[r2SCAN shifted to the HSE06 gap] cubic PbY2O4 (Fd-3m): direct absorption edge (α = 10 μm⁻¹) = 4.13 eV, direct contribution to the absorption coefficient at 589 nm = 0.00 per μm, limiting efficiency of a 0.5-micrometre-thick solar cell based on the direct absorption spectrum = 0.0 %
[DFT-r2SCAN] rhombohedral Sr4N2IF (R-3m): V/N = 22.8 Å³ per atom